oxygen interstitial (O_i) in amorphous In2O3, where at net charge 0 the defect is a peroxide dumbbell, its two O ends bound to In at 2.12/2.20 Å and 2.17/2.21 Å respectively
functional: HISS
remark: a learned potential made the glass; not checked against measurements, and a related check on crystals missed; a single hole may be bound too weakly; one site in one model
(0/-1) charge transition level below the CBM: 0.05 eV
(-1/-2) charge transition level below the CBM: 1.20 eV
acceptor ionization energy (0/-1): 2.95 eV
(-1/-2) charge transition level above the VBM: 1.80 eV

F on O's site in amorphous Ga-Zn oxide (Ga:Zn = 5:1), at an O site originally bonded to Ga at 1.84 Å, Ga at 1.92 Å, Ga at 1.96 Å
functional: r2SCAN
remark: a learned potential made the glass; not checked against measurements; one site in one model
(+1/-1) charge transition level below the CBM: -0.64 eV

substitutional fluorine impurity (F_O) in amorphous In-Ga-Zn-O of composition In:Ga:Zn = 3:2:1, 4-fold O site, pre-defect distances 1.98/2.11 Å to Ga and 2.12/2.19 Å to In
functional: DD-PBE0
remark: a learned potential made the glass; not checked against measurements; one site in one model
(+1/-1) charge transition level below the CBM: -0.63 eV

interstitial O in amorphous Ga-Zn oxide (Ga:Zn = 1:1), at a site where it rests at charge 0 as a peroxide ion, with O bonded to Ga at 1.94 Å, Zn at 2.05 Å, Zn at 2.06 Å, and O bonded to Zn at 1.95 Å, Zn at 2.33 Å, Zn at 2.41 Å
functional: HSE06
remark: a learned potential made the glass; not checked against measurements, and a related check on crystals missed; a single hole may be bound too weakly; one site in one model
(0/-1) charge transition level below the CBM: 1.06 eV
(-1/-2) charge transition level below the CBM: 1.55 eV
acceptor ionization energy (0/-1): 1.50 eV
(-1/-2) charge transition level above the VBM: 1.00 eV

F on O's site in amorphous In-Ga-Zn oxide (In:Ga:Zn = 2:2:1), at an O site originally bonded to Ga at 1.83 Å, Zn at 1.99 Å, In at 2.18 Å
functional: HSE06
remark: a learned potential made the glass; not checked against measurements; one site in one model
(+1/-1) charge transition level below the CBM: -0.97 eV

vacant O site in amorphous In–Ga oxide (In:Ga = 1:5), structure 8, 180 atoms per cell
functional: HSE06 (relaxed in HSE06)
remark: a learned potential made the glass; not checked against measurements; the RPA puts such levels lower in energy
trap depth below EC of the (+2/0) level, with the energetically preferred site taken for each charge: -0.02 eV

substitutional chlorine impurity (Cl_O) in amorphous In-Ga-Zn-O of composition In:Ga:Zn = 1:3:2, at an O site with original bond lengths of 1.82 and 1.88 Å (Ga–O) and 1.94 Å (Zn–O)
functional: r2SCAN
remark: a learned potential made the glass; not checked against measurements; one site in one model; the ion has left its site, so it's more like an interstitial near a neutral vacancy
(+1/-1) charge transition level below the CBM: -0.51 eV

substitutional fluorine impurity (F_O) in amorphous In-Ga-Zn-O of composition In:Ga:Zn = 1:4:1, Ga–O bond distances of 1.83, 1.87 and 1.97 Å at this oxygen site before the defect is introduced
functional: HSE06 (relaxed in HSE06)
remark: a learned potential made the glass; not checked against measurements; one site in one model; the ion has left its site, so it's more like an interstitial near a neutral vacancy
(+1/-1) charge transition level below the CBM: -0.37 eV